Task: estimate the DFT (PBEsol) result for trigonal In2NAs (P3m1).
Answer: volume per atom 21 A^3/atom

Q: What does HSE06 hybrid DFT give for Sn2PbSiO8 (C2/m)?
A: The calculated minimum direct band gap is 1.954 eV.